Q: What does PBEsol give for BaPdZnAl in No. 160?
A: The Debye temperature ΘD from the average sound velocity is 213.7 K.

Task: estimate the HISS result for Hf2WIn in No. 123.
Answer: Debye temperature ΘD from the average sound velocity 275.7 K

Q: What does HSE06 give for Ni4InSn7 in No. 215?
A: The Debye temperature ΘD from the average sound velocity is 285.2 K.

Task: estimate the SevenNet-l3i5 (machine-learned potential) result for CaZrPbO5 in P-1.
Answer: Debye temperature ΘD from the average sound velocity 370.5 K

Q: What does PBEsol give for Zr2Ni2AlSb in No. 122?
A: The Debye temperature ΘD from the average sound velocity is 427.9 K.

Task: estimate the HSE06 result for NiBiSe in No. 31.
Answer: Debye temperature ΘD from the average sound velocity 250.8 K

Task: estimate the HSE06 result for silver aluminium telluride in No. 115.
Answer: Debye temperature ΘD from the average sound velocity 194.4 K

Q: What does r2SCAN give for Al2SiTe in No. 122?
A: The Debye temperature ΘD from the average sound velocity is 353.1 K.

Q: What does PBEsol give for ScTiAuGa in No. 99?
A: The Debye temperature ΘD from the average sound velocity is 312.1 K.

Task: estimate the PBEsol result for InAl3N2As2 in No. 156.
Answer: Debye temperature ΘD from the average sound velocity 372.8 K

Task: estimate the N12 result for ZnAc2O4 in No. 139.
Answer: Debye temperature ΘD from the average sound velocity 362.1 K

Q: What does PET-OMat-S (machine-learned potential) give for La2TaNb3Ru6 in No. 107?
A: The Debye temperature ΘD from the average sound velocity is 286.5 K.

Q: What does PBEsol give for ScPtPdZn in No. 119?
A: The Debye temperature ΘD from the average sound velocity is 306.9 K.

Task: estimate the PBEsol result for YPdAuAg in I-4m2.
Answer: Debye temperature ΘD from the average sound velocity 239.4 K

Task: estimate the PBEsol result for Ti2MoSn in No. 63.
Answer: Debye temperature ΘD from the average sound velocity 399.0 K

Q: What does PBEsol give for Li2NaAuO in No. 123?
A: The Debye temperature ΘD from the average sound velocity is 290.6 K.

Q: What does PBEsol give for Ca3S2Te in No. 164?
A: The Debye temperature ΘD from the average sound velocity is 359.9 K.

Q: What does PBEsol give for ordered ScSe0.5Te0.5 in No. 166?
A: The Debye temperature ΘD from the average sound velocity is 306.7 K.

Q: What does PBEsol give for CaCdHf2O6 in No. 44?
A: The Debye temperature ΘD from the average sound velocity is 470.4 K.

Q: What does HSE06 give for Ti2ZrNi in No. 123?
A: The Debye temperature ΘD from the average sound velocity is 400.9 K.

Q: What does HSE06 give for Pd2AuAl in No. 123?
A: The Debye temperature ΘD from the average sound velocity is 272.0 K.

Task: estimate the PBEsol result for WPt in No. 129.
Answer: Debye temperature ΘD from the average sound velocity 300.3 K

Task: estimate the HSE06 result for Hf2AlC in R-3m.
Answer: Debye temperature ΘD from the average sound velocity 414.5 K

Task: estimate the PBEsol result for Cs2CoClF5 in No. 107 (remark: doubtful).
Answer: Debye temperature ΘD from the average sound velocity 158.2 K

Q: What does PBEsol give for BeMg3S2Te2 in R3m?
A: The Debye temperature ΘD from the average sound velocity is 260.4 K.

Q: What does MACE-MPA-0+D3(BJ) (machine-learned potential) give for MgSiPSb in No. 9?
A: The Debye temperature ΘD from the average sound velocity is 281.3 K.

Q: What does PBEsol give for Y2NiZn in No. 225?
A: The Debye temperature ΘD from the average sound velocity is 294.4 K.

Q: What does PBEsol give for Sc4AsSe3 in No. 65?
A: The Debye temperature ΘD from the average sound velocity is 382.4 K.

Task: estimate the PBEsol result for GdSeF in No. 129.
Answer: Debye temperature ΘD from the average sound velocity 322.6 K

Task: estimate the PBEsol result for In5N4As in No. 119.
Answer: Debye temperature ΘD from the average sound velocity 285.2 K

Q: What does HSE06 give for SrPtZn2Ga in No. 44?
A: The Debye temperature ΘD from the average sound velocity is 208.0 K.

Task: estimate the PBEsol result for CaYSeS in No. 160.
Answer: Debye temperature ΘD from the average sound velocity 378.6 K